Task: estimate the LDA result for Al1 Ga1 N4 Y2 [P2/m].
Answer: ΔEf -1.42 eV/atom

Task: estimate the PBEsol result for Mg1 O3 Ru1 [R-3] (at the lattice parameters of MgFeO3).
Answer: avg. NN distance rNN 1.927 Å and mean bond length between the Ru site and its 6 nearest neighbours 1.965 Å

Q: What does PBE give for ordered W0.5Mo0.5O3 [P4/mmm]?
A: The a is 5.401 Å, the unit cell dimension c is 3.819 Å, the crystallographic density Dx is 5.601 g/cc and the avg. NN distance rNN is 1.908 Å.

Q: What does PBEsol give for silicon(IV) oxide [Fddd] ((001) in-plane biaxial strain of +0.5%)?
A: The a is 4.762 Å, the b lattice parameter is 9.531 Å, the unit cell dimension c is 14.71 Å, the crystallographic density Dx is 2.390 g/cc, the avg. NN distance rNN is 1.618 Å and the shortest center-to-vertex distance in the Si coordination polyhedron is 1.613 Å.
Measurements on unstrained SiO2 (hexagonal) find a density of 2650 kg/m³ (298 K).

Task: estimate the GFN1-xTB (tight binding) result for a two-dimensional structure of S4 Se2 W3 (ε_biax = +1.5% in plane).
Answer: theoretical VBM–CBM gap 1.84 eV

Task: estimate the r2SCAN result for Al4 Ba1 [I4/mmm] (-0.75% [001] uniaxial strain).
Answer: V/N 23.5 Å3/atom

Task: estimate the PW91 result for Ag1 Li1 [Pm-3m] (at the lattice parameters of ScAg) (remark: without LO-TO splitting).
Answer: highest optical phonon frequency at Γ 228 cm^-1

Task: estimate the GW (G₀W₀@PBE) result for rock-salt sodium bromide [Fm-3m] (pressure: 4.5 GPa).
Answer: theoretical Eg^dir 7.056 eV
Measurements on NaBr (Fm-3m) at ambient pressure find a band gap of 7.4 eV.